{"compound": "C9H8BrNO2", "space_group": "P-1, triclinic", "system": "at 2 GPa", "method": "HSE06+D3", "longest H bond length in the first coordination shell [Å]": 1.089, "relative volume change [%]": -11.81}
{"compound": "C10H10O4S2", "space_group": "P-1, triclinic", "system": "at 4 GPa", "method": "HSE06+D3", "longest H bond length in the first coordination shell [Å]": 1.091, "relative volume change [%]": -15.57}
{"compound": "C10H20MgO12", "space_group": "P-1, triclinic", "system": "at 0.5 GPa", "method": "r2SCAN+D3(BJ)", "longest H bond length in the first coordination shell [Å]": 1.095, "relative volume change [%]": -2.269}
{"compound": "C16H11BrO", "space_group": "P2_1/c, monoclinic", "system": "at 3 GPa", "method": "HSE06+D3", "longest H bond length in the first coordination shell [Å]": 1.094, "relative volume change [%]": -15.05}
{"compound": "C10H10Cl2HgN6O2", "space_group": "P-1, triclinic", "method": "r2SCAN+D3(BJ)", "longest H bond length in the first coordination shell [Å]": 1.084}
{"compound": "CH3Cl3Sn", "space_group": "Pnma, orthorhombic", "system": "at 2 GPa", "method": "HSE06+D3", "longest H bond length in the first coordination shell [Å]": 1.085, "relative volume change [%]": -18.49}
{"compound": "C10H16O5", "space_group": "P1, triclinic", "method": "rVV10", "longest H bond length in the first coordination shell [Å]": 1.104}
{"compound": "C12H6N2O2S", "space_group": "P2_1/c, monoclinic", "system": "at 2 GPa", "method": "HSE06+D3", "longest H bond length in the first coordination shell [Å]": 1.082, "relative volume change [%]": -11.30}